DFT results

- SiHBr2 adsorbed on W(110): rev-vdW-DF2 (remark: this method missed its lab check; some starts fell apart, so it may be short-lived) E$_{form}$ (ref. HBr(g), SiH$_{4}$(g), H$_{2}$(g)) -3.98 eV
- Ir(cyclo[C(CHCH$_{3}$)CHCHCHCH]) adsorbed on Ir(111) precovered with 3.9 N atoms per nm², lateral cell area: 1.03 nm²: r²SCAN+rVV10//rev-vdW-DF2 (remark: the same calculation in rev-vdW-DF2 missed its lab check on clean surfaces) formation energy, ΔE$_{form}$, using solid Ir, CH$_{4}$ gas and H$_{2}$ gas as references 7.63 eV, shift in adsorption energy vs. the clean surface (positive if weaker) 0.56 eV
- Ga_Si substitutional defect near the SiO$_{2}$/Al$_{0.25}$Ga$_{0.75}$N interface, polar-face model, 2.0 Å into the amorphous SiO2 from interface 2, the N face, (000-1), of Al0.25Ga0.75N against SiO2, at a site bonded to 1 N + 3 O, Fermi level at the VBM of Al0.25Ga0.75N, against α-Ga and Si: HISS (remark: one site in one model; not converged with the cell's size; a broken-symmetry spin state; a hybrid's energy for a metal is a doubtful reference; not checked against measurements) formation energy (q = +1) 3.90 eV
- interstitial H close to the interface of a nitrided SiO$_{2}$ layer on 4H-SiC(11-20), 2.3 Å into the amorphous SiO2 from interface 1, bonded to 1 N at charge +1, bonded to 1 Si at charge -1, Fermi level at the VBM of 4H-SiC, against H2 molecules: HSE06 (remark: one site in one model; its depth differs with its charge; not checked against measurements) formation energy (q = +1) -1.40 eV, formation energy (q = -1) 4.10 eV
- atomic phosphorus adsorbed on copper (111): r²SCAN+rVV10//rev-vdW-DF2 (remark: the same calculation in rev-vdW-DF2 missed its lab check) formation energy (reference species: PH$_{3}$(g), H$_{2}$(g)) -0.63 eV
- AlH(EtCp) adsorbed on Al-terminated NiAl(100): RPBE//rev-vdW-DF2 (remark: the same calculation in rev-vdW-DF2 missed its lab check; an adsorbate's ring lies on the surface, and has nearly left its metal; some starts fell apart, so it may be short-lived) formation energy, ΔE$_{form}$, using solid Al, CH$_{4}$ gas and H$_{2}$ gas as references 7.17 eV
- Rh(CO) on the Al/Rh-terminated (110) surface of RhAl at an initial Al(CH$_{3}$) coverage of 5.9 nm⁻², lateral cell area: 1.01 nm²: r²SCAN+rVV10//rev-vdW-DF2 (remark: the same calculation in rev-vdW-DF2 missed its lab check on clean surfaces) energy of formation from Rh(s), CH$_{4}$(g), H$_{2}$O(g) and H$_{2}$(g) -0.10 eV, shift in adsorption energy vs. the clean surface (positive if weaker) -2.02 eV
- SiHCl adsorbed on Co/Si-terminated CoSi(100) precovered with 13.7 Si per nm², 1.17 nm² cell: r²SCAN+rVV10//rev-vdW-DF2 (remark: the same calculation in rev-vdW-DF2 missed its lab check on clean surfaces; the slab's lower magnetic state isn't used) E$_{form}$ (ref. SiH$_{4}$(g), HCl(g), H$_{2}$(g)) -1.32 eV, shift in adsorption energy vs. the clean surface (positive if weaker) 0.66 eV
- SiH2Cl adsorbed on Si-terminated MnP-type RhSi(011) (axes b < a < c) precovered with 20.2 Rh per nm², 1.58 nm² cell: rev-vdW-DF2 (remark: this method missed its lab check on clean surfaces; a bond is so stretched that an adsorbate may be little more than its pieces; an adsorbed state may be short-lived) E$_{form}$ (ref. SiH$_{4}$(g), HCl(g), H$_{2}$(g)) -3.55 eV
- Ti(CH3NCH2)(N(CH3)2) adsorbed on Al-terminated Al3Ti(110) precovered with 8.6 C per nm², 1.4 nm² cell: r²SCAN+rVV10//rev-vdW-DF2 (remark: the same calculation in rev-vdW-DF2 missed its lab check on clean surfaces; the surface itself rearranges; the layer rearranges into a higher form than its reference, and a lower one may exist; the layer has a lower arrangement that the search missed; may include a further rebuilding of the surface) energy of formation from Ti(s), CH$_{4}$(g), NH$_{3}$(g) and H$_{2}$(g) 0.33 eV
- substitutional F on the O site in amorphous Ga-Zn-O (Ga:Zn = 5:1), O site, d(Ga–O) = 1.85, 1.85, 1.89 Å in the defect-free cell, E$_{F}$ = E$_{CBM}$, chemical potentials from ½F$_{2}$ and ½O$_{2}$: HSE06 (relaxed in HSE06) (remark: a learned potential made the glass; not checked against measurements; one site in one model; it settled at another place or with other bonds) defect formation energy, q = +1 0.58 eV
- Rh(cyclo[C(CHCH3)CHCHCHCH])(cod) adsorbed on Rh(100), cod: 1,5-cyclooctadiene: rev-vdW-DF2 (remark: this method missed its lab check; an adsorbate's ring lies on the surface, and has nearly left its metal; some starts fell apart, so it may be short-lived) formation energy, ΔE$_{form}$, using solid Rh, CH$_{4}$ gas and H$_{2}$ gas as references 11.51 eV
- COOH adsorbed on Mo(321) precovered with 1.8 acac per nm², 1.67 nm² cell, acac: acetylacetonate: RPBE//rev-vdW-DF2 (remark: the same calculation in rev-vdW-DF2 missed its lab check on clean surfaces; the layer has a lower arrangement that the search missed) E$_{form}$ (ref. H$_{2}$O(g), CH$_{4}$(g), H$_{2}$(g)) 1.36 eV
- N_O near the a-HfO$_{2}$/a-InGa$_{3}$Zn$_{2}$O$_{8}$ interface, 1.9 Å into the amorphous HfO2 from interface 1, at a site bonded to 3 Hf + 1 Zn, Fermi level at the VBM of amorphous InGa3Zn2O8, against N2 molecules and O2 molecules: HSE06 (remark: one site in one model; not checked against measurements) formation energy (q = 0) 5.37 eV, formation energy (q = -1) 7.49 eV
- atomic Si adsorbed on Si-terminated TaSi2(10-12) precovered with 7.9 Si per nm², lateral cell area: 1.53 nm²: r²SCAN+rVV10//rev-vdW-DF2 (remark: the same calculation in rev-vdW-DF2 missed its lab check on clean surfaces) formation energy (reference species: SiH$_{4}$(g), H$_{2}$(g)) 0.09 eV, shift in adsorption energy vs. the clean surface (positive if weaker) 0.35 eV
- oxygen vacancy in 3:1:2 amorphous In-Sn-Zn oxide (In:Sn:Zn cation ratio), averaged across sites, E$_{F}$ at the CBM, relative to half the O$_{2}$ energy: HISS (remark: a learned potential made the glass; not checked against measurements) defect formation energy, q = +2 3.23 eV
- one F atom replacing one O atom in amorphous In-Ga-Zn oxide (In:Ga:Zn atomic ratio 1:2:1), O site originally coordinated by two Ga (1.95, 1.98 Å), Zn (2.03 Å) and In (2.16 Å), E$_{F}$ at the CBM, referenced to ½F$_{2}$ and ½O$_{2}$: HISS (remark: a learned potential made the glass; not checked against measurements; one site in one model) defect formation energy, q = +1 -0.72 eV
- SiHCl2 adsorbed on Ni/Si-terminated NiSi(111) precovered with 1.9 dmap per nm², 1.54 nm² cell, dmap: 1-dimethylamino-2-propoxide: r²SCAN+rVV10//rev-vdW-DF2 (remark: the same calculation in rev-vdW-DF2 missed its lab check on clean surfaces; the layer has a lower arrangement that the search missed) E$_{form}$ (ref. HCl(g), SiH$_{4}$(g), H$_{2}$(g)) -2.95 eV
- substitutional Cl on the O site in amorphous In-Zn-O (In:Zn = 1:5), O site with original O–Zn bond lengths of 1.94, 1.94, 2.03 and 2.14 Å, E$_{F}$ at the CBM, referenced to ½Cl$_{2}$ and ½O$_{2}$: HISS (remark: a learned potential made the glass; not checked against measurements; one site in one model; includes a lasting rearrangement of the glass) defect formation energy, q = +1 0.74 eV
- HCO adsorbed on the (0001) surface of ruthenium precovered with 1.3 hfac per nm², 1.59 nm² cell, hfac: hexafluoroacetylacetonate: RPBE//rev-vdW-DF2 (remark: the same calculation in rev-vdW-DF2 missed its lab check on clean surfaces) E$_{form}$ (ref. CH$_{4}$(g), H$_{2}$O(g), H$_{2}$(g)) 1.89 eV
- O_i close to the Si(111)–SiO$_{2}$ boundary, 0.6 Å from interface 1 into the Si, 2×Si bonds at Q = 0, 2×Si bonds at Q = -2, E$_{F}$ at Si valence-band top, chemical potential from the isolated O$_{2}$ molecule: r2SCAN (remark: one site in one model; not checked against measurements) formation energy (q = 0) -3.92 eV
- CH2C adsorbed on Al/Cu-terminated θ-CuAl2(101): rev-vdW-DF2 (remark: this method missed its lab check; the surface itself rearranges) formation energy (reference species: CH$_{4}$(g), H$_{2}$(g)) 2.82 eV
- O vacancy near the interface of HfO2/SiO2 on Si(001) (model 2), 3.7 Å into the amorphous HfO2 from interface 3, the second interface of SiO2 with HfO2, at a site bonded to 3 Hf, Fermi level at the VBM of Si, against O2 molecules: HISS (remark: one site in one model; not checked against measurements) formation energy (q = +1) 5.08 eV, formation energy (q = 0) 6.43 eV
- CH3C(C)NC adsorbed on Al/Co-terminated CoAl(110) precovered with 3.3 AlCl per nm², 0.91 nm² cell: RPBE//rev-vdW-DF2 (remark: the same calculation in rev-vdW-DF2 missed its lab check on clean surfaces) E$_{form}$ (ref. CH$_{4}$(g), NH$_{3}$(g), H$_{2}$(g)) 6.01 eV